First-principles data

Within MACE-MPA-0 (machine-learned potential), AsLa4PbTe2 (space group #10) is found to have a shear modulus (VRH average) of 28.25 GPa, a modulus of elasticity (Hill average) of 71.19 GPa, a ν (Hill average) of 0.260, a longitudinal acoustic velocity (polycrystalline average) of 3.603 km/s, a transverse sound velocity vt of the polycrystalline aggregate of 2.052 km/s and a Debye temperature from elastic wave velocities of 210.0 K.
Li4H16PN3C4O12 (space group P1) was studied in PBEsol (remark: doubtful: it includes the strain energy of another functional's geometry), where its ΔHf equals -0.77 eV/atom.
Cr2Rh2CoNi (space group Pm) was studied in PET-OMat-S (machine-learned potential), where its bulk elastic modulus equals 203 GPa.
Within rSCAN, Ge4S3SnTe2 (space group #107) is found to have a computed minimum direct band gap of 0.398 eV.